## bare monoclinic HfO2(001), surface Hf atom (bonded to 5 O, and to O of the adsorbate; 0.9 Å below the adsorbate-free surface's top heavy atom) beside intact adsorbed hexafluoroacetylacetone (enol), coverage 0.95 per nm²
PBEsol ΔSCF on r²SCAN+rVV10 geometries results
remark: its lab check passed, but had no case like this; the surface is metastable, as it has a lower form; its calibration, in a metal, may not carry over; at best metastable, as a reacted form is lower; a bond of the surface opens; less sure for a transition metal in a compound
Hf 4f7/2 binding energy (referenced to the vacuum level of the adsorbate-free surface, calibrated to one measured line): 21.90 eV

## bixbyite indium(III) oxide [Ia-3, #206], Mn(In), C2-symmetric In site, charge +2, 2 unpaired electrons, no free-carrier scattering, 1e20 defects/cm³
r²SCAN + T-matrix and Boltzmann transport results
remark: this method missed its lab check on dopants that give free carriers; the defect's scattering is probably a little low; leaves out scattering by the defect's spin or reorientation; sensitive to a small gap between the defect's levels
mode-averaged phonon-defect scattering rate at 0.5 THz with only the interatomic force constants (IFCs) perturbed: 0.029 ns⁻¹
mode-averaged phonon-defect scattering rate at 1 THz with only the interatomic force constants (IFCs) perturbed: 0.47 ns⁻¹
mode-averaged phonon-defect scattering rate at 1.5 THz with only the interatomic force constants (IFCs) perturbed: 2.7 ns⁻¹
mode-averaged phonon-defect scattering rate at 2 THz with only the interatomic force constants (IFCs) perturbed: 11 ns⁻¹
mode-averaged phonon-defect scattering rate at 3 THz with only the interatomic force constants (IFCs) perturbed: 78 ns⁻¹
mode-averaged phonon-defect scattering rate at 4 THz with only the interatomic force constants (IFCs) perturbed: 78 ns⁻¹

## rearranged form of bare C54-TiSi2(001), after adsorbing 15.3 O per nm², 1.57 nm² cell
r²SCAN+rVV10 results
remark: a rebuilt layer, which a real surface needn't reach; from a provisional projection
mean ICOHP of O–Ti pairs for added O bonded to 1 Si and 1 Ti: -5.34 eV
mean O–Ti BO from ICOBI for added O bound to 1 Si and 1 Ti: 0.85
average O–Si ICOHP of added O atoms bonded to 1 Si and 1 Ti: -9.84 eV
⟨ICOBI⟩_O–Si bond order for added O with 1 Si and 1 Ti neighbours: 0.84

## amorphous In-Ga-Zn-O (In:Ga:Zn = 2:1:3), In atom (neighbours O at 2.12, 2.12, 2.15, 2.15, 2.20 and 2.30 Å; nearest metal Zn at 3.02 Å; 2.78 Å from the defect) at interstitial H (charge +1; as a hydroxyl; nearest metals In at 2.5 Å, Zn at 2.6 Å, In at 2.6 Å, Zn at 2.7 Å and Zn at 2.8 Å)
HSE06 on r²SCAN geometries results
remark: such values missed their lab check, which had only other elements; a learned potential made the glass
¹¹⁵In NMR quadrupolar coupling parameter C_Q: -109 MHz
EFG tensor asymmetry: 0.69

## amorphous In-Ga-Zn-O (In:Ga:Zn = 5:1:6), O atom (bonded to 3 In and 1 Zn at 2.04 to 2.31 Å), defect-free, quenched sample 6
HSE06 on r²SCAN geometries results
remark: such values missed their lab check; a learned potential made the glass
electric quadrupole coupling constant C_Q of the O-17 nucleus: 3.01 MHz

## HBr on β-Si3N4(0001) with 6.0 Cl and 6.0 NH per nm², coverage 0.67 per nm², intact
r²SCAN+rVV10 results
surface deformation energy: 0.00 eV
energy cost of distorting the adsorbate from its free geometry to its adsorbed geometry: 0.00 eV
E_int between the deformed adsorbate and surface: -0.16 eV
nonlocal dispersion contribution to the adsorption energy: -0.09 eV
zero-point energy change upon adsorption (ΔZPE): 0.02 eV
highest harmonic ν̃ of the adsorbate: 2565 cm-1

## amorphous SiBCN network in which 8% of the atoms are hydrogen (simulation cell Si28B24N54C8H10), reaction Si-N + HBr → Si-Br + H-N of one molecule with one Si-N bond, at one 1.76 Å bond picked for a low transition state, with the attacked Si bonded to 4 N, and the leaving N to 1 H and 2 Si at angles of 123° and 123° to the bond
r²SCAN+rVV10 results
remark: this method missed its lab check on reaction energies; the glass is a bond-switching model; this glass's gap and easiest reactions may be those of defects; the molecule splits at another bond first; the attacked bond doesn't fully break
product-state energy with the free molecule plus empty glass as the zero of energy (negative = more stable): -1.05 eV

## the reaction MoCp2Cl2* → MoCp2Cl* + Cl* on Mo(110) precovered with 5.7 CH3 per nm², 1.75 nm² cell
harmonic transition-state theory on optB88-vdW//rev-vdW-DF2 results
remark: the same calculation in rev-vdW-DF2 missed its lab check on clean surfaces' barriers; any barrier to entering the layer is left out; may be too fast, as any rise to the separated fragments isn't counted
log10(sr) at 300 °C, with sr the reactive sticking coefficient without blocking by the layer: 0.0

## Ge(110) with a monolayer of F (one on each outermost Ge atom), etch step (*Ge)GeF3 + H2O(g) → *GeH + GeF3(OH)(g) (H2O breaking the last Ge-Ge back bond; once the site has reacted with 2 F2), 1.36 nm² cell
r²SCAN+rVV10 results
remark: its k-points omit Γ, so the gap may be too wide
HOMO level of the slab before the etch step (E_vac = 0): -7.70 eV
lowest unoccupied level of the slab relative to the vacuum level before reaction: -5.71 eV

## 2H-aluminum nitride, Hf(Al)–Hf(Al) complex, charge 0, spin 1, about Cs symmetry, nucleus: Al with 4 N at 1.88 to 1.91 Å, 3.04 Å from the atom with the most spin
PBEsol on HSE06 geometries results
remark: the ground state is unsure; the isotropic part lacks core polarization
²⁷Al Fermi contact coupling A_iso: 8.90 MHz
²⁷Al anisotropic hyperfine constant b (A∥ = a + 2b): 2.28 MHz

## Ir(111), with a quarter layer of O in fcc hollows (2×2), after adsorbing 23.6 F per nm², reaction 1/2 F2(g) → F(surface), 1.02 nm² cell
RPBE//r²SCAN+rVV10 results
remark: r2SCAN+rVV10 missed its lab check; a rebuilt layer, which a real surface needn't reach
average ΔE of reaction over the coverage range from zero to the present coverage: -1.66 eV
mean energy change of the reaction on going from 15.7 nm⁻² to this coverage: -1.49 eV

## quartz (silicon dioxide) [P3_221, #154], V(O)–V(O) complex, net spin 1 μB at charge +1 and 0 μB at charge 0, in a metastable form at charge +1
DFT (r2SCAN) results
remark: one charge is never the lowest (negative U); this method missed its lab check
(0/1+) defect level above the top of the valence band: 0.84 eV
donor ionization energy (0/1+): 5.76 eV

## initially bare Si(111), with adatoms and rest atoms (2×2), then modified (added H: 1.3 per nm²), recoil ejection of SiH from the surface, kick along the outward normal to the group SiH as a whole, which has 3 Si-Si bonds to the surface and whose Si lies 1.49 Å below the highest atom, 1.54 nm² cell at 0 K
RPBE on r²SCAN geometries results
remark: the same calculation in r2SCAN missed its lab check on differences between elements' cohesive energies
frozen-fragment dissociation energy for loss of neutral SiH: 6.14 eV

## hydroxylated α-Al2O3(1-102) surface with 4.1 terminal and 4.1 bridging OH groups per nm², O atom (bonded to H and C; donating an H bond to O) of intact adsorbed acetylacetone (enol), coverage 0.82 per nm²
r²SCAN ΔSCF on r²SCAN+rVV10 geometries results
remark: not checked against measurements; at best metastable, as a reacted form is lower
O 1s XPS binding-energy shift w.r.t. O bonded to H and C in gas-phase 2,4-pentanedione (Hacac): -0.43 eV
initial-state part of the O 1s shift (relative to O bonded to H and C in gaseous Hacac): 0.72 eV
final-state (screening) part of the O 1s shift (relative to O bonded to H and C in gaseous Hacac): -1.15 eV

## reaction AlH(EtCp)* → AlH* + (EtCp)* on Al/Ru-terminated RuAl(110)
rev-vdW-DF2 results
remark: this method puts whole depositions too far uphill; an adsorbate's ring lies on the surface, and has nearly left its metal
reaction energy with each species adsorbed separately: -0.09 eV

## gaseous Ru(CO)(tBu-dad), name: carbonyl(1,4-di-tert-butyl-1,4-diazabutadiene)ruthenium
ωB97M-V//ωB97X-D3(BJ) results
remark: not checked against measurements; a ground state's spin is unsure
vertical ionization energy: 6.23 eV
adiabatic ionisation potential (AIP) for forming the rearranged cation: 5.72 eV
electron affinity (vertical): 0.27 eV
electron affinity (adiabatic): 0.95 eV